First-principles data

Task: estimate the HISS result for Na_Al in sapphire (alumina) (μ_tot(q = 0) = 2 μB, μ_tot(q = -1) = 1 μB) (remark: such values missed their lab check).
Answer: emission width at 0 K (electron capture at charge 0) 0.83 eV

Q: What does PBE0-D3(BJ)/SMD//B3LYP-D4 give for the reaction of the OH⁻ anion with Ge(SiH3)(OH)2–SiH3 (model compound for SiGe) that cleaves the Ge–Si linkage in water (no further explicit waters, etchant at 1 mol/L, associative path) (remark: this method missed its lab check; with so few waters the separated reactants lie too high, so the etchant seems too reactive)?
A: The Gibbs energy of the product complex relative to the separated reactants (25 °C) is -38.0 kJ/mol.

Task: estimate the RPBE//rev-vdW-DF2 result for H abstraction from CH3CH2OH* forming CH3CH2O* and H* on Ru(0001) functionalized with 2.5 acac per nm² (1.59 nm² cell, acac: acetylacetonate) (remark: not checked against measurements; an adsorbed state may be short-lived).
Answer: reaction energy (each species adsorbed separately) -0.51 eV

Task: estimate the r2SCAN+rVV10 result for rock salt ZnO with Sn on 4.17% of the cation sites and compensating vacancies on 4.17% of the cation sites (stress-free, one quasi-random Zn44Sn2O48 cell).
Answer: volume per cation site 19.42 Å³

Q: What does LAK on r2SCAN geometries give for an O atom (bonded to 3 Ga; 3.32 Å from the defect) at interstitial H (charge -1; as a hydroxyl; nearest metals Ga at 2.4 Å, Ga at 2.5 Å, Ga at 2.8 Å, Ga at 3.0 Å and Ga at 3.0 Å) in a-Ga2O3 (remark: such values missed their lab check; a learned potential made the glass; metals trap two of the electrons; includes a lasting rearrangement of the glass)?
A: The quadrupole coupling C_Q of ¹⁷O is 6.07 MHz.

Q: What does r2SCAN+rVV10//rev-vdW-DF2 give for the dissociation of adsorbed (CH3)2NNH2 to adsorbed N(CH3)2 and NH2 on the Rh(111) surface with CH2CHCH2 preadsorbed at a coverage of 3.0 nm⁻² (1.01 nm² surface supercell) (remark: the same calculation in rev-vdW-DF2 missed its lab check on clean surfaces' barriers; the slab's lower magnetic state isn't used)?
A: The activation barrier from the adsorbed reactant is 0.54 eV and the energy of the transition state less that on the clean surface, both relative to the gas is 0.80 eV.

Q: What does HSE06 on r2SCAN+rVV10 geometries give for wurtzite-structure GaN containing 16.7 at.% strontium and 16.7 at.% tin relative to total cations (zero external stress, single Ga32Sr8Sn8N48 SQS cell, concerted ferroelectric switching via layered hexagonal geometry)?
A: The calculated band gap (at the transition state) is 1.33 eV.

Q: What does DFT-HSE06 give for a nearest-neighbor F_i–H_i pair in cubic indium oxide (charge +1, spin 1/2, about C1 symmetry, nucleus: H with 1 O at 0.98 Å, part of the defect, 7.64 Å from the atom with the most spin) (remark: the defect's images may have set the spin's place)?
A: The principal ¹H hyperfine value (smallest in size) is -0.35 MHz, the principal ¹H hyperfine value (middle in size) is -0.51 MHz and the principal ¹H hyperfine value (largest in size) is 0.75 MHz.

Task: estimate the ωB97X-D3(BJ) result for the TS of WCl5(g) + Si(NH2)(OSiH3)3(g) → W(NHSi(OSiH3)3)Cl4(g) + HCl(g) (doublet path; second reactant: a molecular model of an amino group on oxide; surface modeled: silicon oxynitride).
Answer: magnitude of the imaginary frequency 579 cm-1, total Hirshfeld charge on the first reactant's atoms 0.06 e and net spin population on the first reactant's atoms 0.99

Task: estimate the HISS result for substitutional gallium (Ga_Hf) near the interface in an amorphous HfO2-on-InGaZn4O7 stack, both layers amorphous (0.4 Å into the amorphous HfO2 from interface 2, at a site bonded to 7 O, Fermi level at the VBM of amorphous InGaZn4O7, against α-Ga and hcp Hf) (remark: one site in one model; a hybrid's energy for a metal is a doubtful reference; not checked against measurements).
Answer: formation energy (charge +1) 5.54 eV, formation energy (charge 0) 8.04 eV and formation energy (charge -1) 9.64 eV

Q: What does DFT-PBEsol give for MgO:Cd (rock salt, 4 Cd_Mg in 16 f.u.) (one special quasirandom structure, stress-free geometry, space group P1, pseudocubic a ≤ b ≤ c, mechanically clamped single domain at 0 K) (remark: the same calculation in r2SCAN+rVV10 missed its lab check; r2SCAN+rVV10 misses the rise in permittivity seen in real (Be,Mg)O films)?
A: The lowest principal static permittivity is 14.5, the middle principal static permittivity is 15.6 and the highest principal static permittivity is 16.3.

Task: estimate the DFT-HSE06 result for interstitial Pd in In4AsP3 in P-43m (an ordered alloy, with the pure elements as reservoirs) (remark: a lower state may be missing; a hybrid suits this metal reservoir poorly; not checked against measurements).
Answer: formation energy with Fermi level in mid gap 0.41 eV, most stable charge with Fermi level in mid gap 0.00 e, formation energy with Fermi level at valence band top (charge +1) 0.27 eV and formation energy with Fermi level at valence band top (charge 0) 0.41 eV

Q: What does r2SCAN+rVV10 give for c-CeO2(100) (fluorite, Fm-3m, free-standing slab, 6 cation layers) (biaxially strained by +2%, no adsorbates) (remark: not checked against measurements)?
A: The mean bond length in cation layer 1 (counted from the surface, mean of both faces) is 2.251 Å, the mean bond length in cation layer 2 (counted from the surface, mean of both faces) is 2.355 Å and the mean bond length in cation layer 3 (counted from the surface, mean of both faces) is 2.366 Å.

Task: estimate the HSE06 on r2SCAN+rVV10 geometries result for Al2SeTe2 monolayer, α-In2Se3 structure, tellurium-aluminum-selenium-aluminum-tellurium from the bottom (with sixfold metals and the middle anion centred (AbCaB), on the polar form's lattice) (remark: not checked against measurements).
Answer: energy relative to the polar form 640.51 meV per 5-atom cell

Q: What does DFT-HSE06 give for interstitial H (charge 0; as H on metal; nearest metals Ga at 2.0 Å, Ga at 2.1 Å, Ga at 2.3 Å, Ga at 2.5 Å and Ga at 3.0 Å) in a-GaZnO (Ga:Zn = 5:1) (remark: not checked against measurements; a learned potential made the glass)?
A: The energy relative to the mean of the two neighbouring charge states (positive if this form is never stable, counting only the hydride at -1) is 2.31 eV.

Q: What does r2SCAN+rVV10 give for F_i in ordered AlSb0.5As0.5 in P-4m2, tetragonal (atomically ordered alloy)?
A: The distance from the F atom to its nearest neighbour, Al (charge +1) is 1.76 Å and the distance from the F atom to its nearest neighbour, Al (charge 0) is 1.97 Å.

Task: estimate the r2SCAN molecular dynamics result for one impact of a neutral 75 eV Ar atom on bare Cu(111) surface (normal incidence, aimed at a point 0.1 Å from the middle of the widest gap between the top atoms, trajectory passing 1.36 Å and 1.47 Å from two topmost Cu atoms, slab at 0 K) (remark: one trajectory, not a mean).
Answer: kinetic energy of the reflected Ar 3.82 eV, share of its energy that the reflected Ar keeps 5.1 %, exit angle of the reflected Ar (from the normal) 13 degrees and scattering angle of the reflected Ar (from its incident direction) 167 degrees

Q: What does RPBE on rescaled r2SCAN geometries give for B trapped at a vacancy of Zr in zirconium nitride in Fm-3m, cubic (B coordinated by 3 N, vacancy formation energy included, B from B2H6 releasing H2, removed Zr referenced to elemental Zr) (remark: not checked against measurements)?
A: The solution energy (without zero-point energy) is 4.47 eV and the solution energy (with zero-point energy from r2SCAN) is 4.17 eV.

Task: estimate the transition-state theory with Eckart tunneling on CCSD(T)//ωB97X-D3(BJ) result for the gas-phase ligand-exchange reaction HfF4 + SiH(CH3)3 → HfHF3 + SiF(CH3)3 (remark: not checked against measurements; its basis overbinds saddles with such heavy atoms, so the barrier is probably too low).
Answer: log10 of the rate constant in cm³ molecule⁻¹ s⁻¹ (100 °C, high-pressure limit) -25.4, log10 of the rate constant in cm³ molecule⁻¹ s⁻¹ (200 °C, high-pressure limit) -23.1, log10 of the rate constant in cm³ molecule⁻¹ s⁻¹ (300 °C, high-pressure limit) -21.6 and log10 of the rate constant in cm³ molecule⁻¹ s⁻¹ (400 °C, high-pressure limit) -20.5

Q: What does DD-PBE0 on HSE06 geometries give for Cd_Si in beta-silicon nitride in P63/m, hexagonal (spin-1/2 center with charge -1, near-Cs symmetry)?
A: The net spin on all the Cd atoms is 0.01 electrons, the net spin on all the N atoms is 0.98 electrons and the net spin on all the Si atoms is 0.01 electrons.

Q: What does DFT-PBEsol give for randomly placed Zr vacancies in Zr4Al3 in P6/mmm (6.2 per 100 lattice sites, or 11% of the Zr sites, begun with parallel moments) (remark: many defects may have changed form on relaxing; relaxed without spin)?
A: The root-mean-square displacement of the atoms from their lattice sites is 0.28 Å and the largest principal strain against the perfect crystal at equal volume (in any cell, uncertain by up to 2 points) is 2.2 %.

Task: estimate the r2SCAN+rVV10 result for the reaction AsH3(g) → AsH2* + H* (dissociative adsorption; AsH2 goes to the Ga atom and H to the N atom) at two bonded surface atoms (bare Ga and bare N) on clean (110) surface of GaAs (surface cell area 1.35 nm²) (remark: not checked against measurements).
Answer: adsorption energy before reaction (negative if bound) -0.68 eV and reaction energy (from the separated reactants to the product) -1.80 eV

Task: estimate the r2SCAN+rVV10 result for polar orthorhombic (Pca21) HfO2 with Sr on 6.25% of the cation sites and compensating vacancies on 3.12% of the O sites (epitaxially strained to the (001) plane of the polar phase at +2% biaxial strain, in its own lowest-energy orientation, single Hf30Sr2O62 SQS).
Answer: volume per cation site 34.17 Å³ and mean in-plane stress (positive if tensile) 4.4 GPa

Task: estimate the HSE06 on r2SCAN geometries result for an O atom (bonded to 4 In; 2.76 Å from the defect) at an O vacancy holding one H (charge -1; as H on metal; the missing O was bonded to 3 In; nearest metals In at 1.8 Å, In at 2.0 Å, In at 3.0 Å, In at 3.5 Å and Zn at 3.5 Å) in a-InZnO (In:Zn = 2:1) (remark: such values missed their lab check; a learned potential made the glass; it may ionize in a larger cell; metals trap two of the electrons, and in HSE06 such forms are almost never as stable as charge +1; includes a lasting rearrangement of the glass).
Answer: quadrupole coupling C_Q of ¹⁷O -1.77 MHz

Task: estimate the rev-vdW-DF2 on r2SCAN+rVV10 geometries result for single Ca atom on suspended single-layer 1H-MoTe2 with one V_Te in the top face (remark: not checked against measurements; assumes that the spin changes freely).
Answer: barrier to pass through the sheet from where it lands (from above) 3.82 eV and barrier to pass through the sheet from where it lands (from below) 1.90 eV

Q: What does r2SCAN on r2SCAN+rVV10 geometries give for intact adsorbed MoOCl4 on OH-terminated anatase TiO2(001) (4.7 terminal OH nm⁻²) (adsorbate coverage of 0.78 per nm²) (remark: the real surface's full reconstruction is left out)?
A: The shift of the vacuum level by the adsorbate (relative to the adsorbate-free surface) is 0.32 eV.

Task: estimate the DFT-PBEsol result for antipolar orthorhombic (Pbca) Hf0.5Zr0.5O2 doped with 3.12 cat.% Sr, charge-compensated by oxygen vacancies on 1.56% of the O sites (epitaxially strained to the (001) plane of the polar phase at +2% biaxial strain, in its own lowest-energy orientation, single Zr16Hf15SrO63 SQS) (remark: not checked against measurements).
Answer: shortest edge of the pseudocubic cell 4.945 Å, middle edge of the pseudocubic cell 5.141 Å and longest edge of the pseudocubic cell 5.358 Å

Task: estimate the RPBE on r2SCAN geometries result for vacancy-mediated cadmium diffusion in ditantalum nitride in P-31m, trigonal (replacing tantalum, with a tantalum-site vacancy as its partner) (remark: not checked against measurements; activation energies built on it missed their lab check).
Answer: migration barrier (within the (001) plane) 3.77 eV, upper bound on the migration barrier (in all three dimensions) 4.36 eV and top of the highest hop in which the guest moves (above the lowest guest-vacancy pair) 0.88 eV

Task: estimate the rev-vdW-DF2 result for the reaction Si2Cl6* → 2 SiCl3* on Ni/Si-terminated NiSi(111) precovered with 6.9 CO per nm² (1.16 nm² cell) (remark: this method missed its lab check on clean surfaces' barriers; the surface itself rearranges; only an estimate, as no saddle converged; the clean surface's value is doubtful; it binds differently on the clean surface).
Answer: energy of the transition state less that on the clean surface, both relative to the gas 1.80 eV

Task: estimate the DFT-HSE06 result for an O vacancy with 2 La occupying the place of 2 neighboring Hf in the interfacial region of amorphous HfO2 on amorphous SiO2 (5.5 angstroms inside the HfO2 (amorphous) from interface 1) (remark: one site in one model).
Answer: net spin moment (charge state -1) 1 μB and largest Hirshfeld spin of one atom, on Hf (charge state -1) 0.23 μB

Q: What does DFT-PBEsol give for one Ir adatom on the Al(111) surface biaxially compressed by 1.5% (remark: not checked against measurements)?
A: The hopping diffusion barrier in the easiest direction is 0.248 eV and the barrier for exchange with a surface atom is 0.553 eV.

Task: estimate the r2SCAN+rVV10 result for the band of the rock of CH3 bonded to Si (mixed with the antisymmetric Si-C stretch of CH3 bonded to Si; the 3rd highest in wavenumber of 3 such; 2 modes per cell) at the reacting site before the step O-SiMe3* + Si2Cl6 → O-Si(SiCl3)Cl2* + SiMe3Cl (earlier: SiMe3(NMe2) binds at O-H and loses NMe2 as HNMe2; SiCl3 = trichlorosilyl) on OH-terminated α-cristobalite SiO2(101) with 4.9 single Si-OH groups per nm² (1.6 nm² supercell) (remark: such values missed their lab check in r2SCAN+rVV10; less sure, as it couples to atoms that were held).
Answer: harmonic wavenumber of the band's lowest mode 665 cm-1 and harmonic wavenumber of the band's highest mode 694 cm-1